DFT results

Calculations on P_{S} in ordered CdS0.5Se0.5 (space group P-4m2) (+3% (001) epitaxial strain, dopant fraction 1/8) with DFT-PBEsol yield a lattice constant a of 4.341 angstrom, a unit cell dimension c of 5.679 angstrom, an average of the 4 shortest interatomic distances from the doping site of 2.505 angstrom and a per-atom volume change ΔV/V_0 of -0.166 %.